formula	space group	case	functional	remark	result
MgZnBr$_4$	No. 65	-	RPBE	-	average volume per atom 29.9 Å³/atom
Sb$_4$S$_3$Se$_3$	-	freestanding sheet, -1% biaxial strain in its plane	HSE06	-	theoretical band-gap energy 1.65 eV
YScAlN$_3$	No. 44	-	AM05	doubtful	average electron effective mass 0.28 mₑ
VTi$_3$Si$_2$Ge$_2$	No. 6	-2.4% biaxial strain in the (010) plane	PBEsol	-	DOS within ~0.2 eV of E$_F$ 0.531 states/eV per atom; ΔE vs. the undeformed cell 14.48 meV/atom; direction-averaged in-plane stress σ$_{ip}$ (positive for tension) -6.770 GPa
AgCuCr$_2$Se$_4$	No. 8	+3% biaxial strain in the (001) plane	LDA	-	average volume per atom 19.2 Å³/atom
Nb$_4$C$_3$Hf	No. 194	-	PET-OMAD-S (machine-learned potential)	-	average volume per atom 13.5 Å³/atom
HfZrAl$_3$C$_4$	No. 187	-	PBEsol	doubtful	DOS within ~0.4 eV of E$_F$ 0.105 states/eV per atom
BST50 (BaSrTi$_2$O$_6$)	No. 123	+0.75% biaxial strain in the (100) plane	PET-OMat-S (machine-learned potential)	-	ΔE vs. the undeformed cell 1.384 meV/atom; direction-averaged in-plane stress σ$_{ip}$ (positive for tension) 2.296 GPa